Calculated properties

Q: What does r2SCAN+SOC give for InGaS2Se in Cm?
A: The electron band mass is 0.21 m0.

Task: estimate the GGA-PBEsol result for Al₅As₃Sb₂ in Imm2.
Answer: electron band mass 0.33 m0

Q: What does r²SCAN give for CoPS in Pmn21?
A: The electron band mass is 0.75 m0.

Task: estimate the r²SCAN result for CaMgTe₂Mo₂O₁₂ in P4̄.
Answer: electron band mass 1.52 m0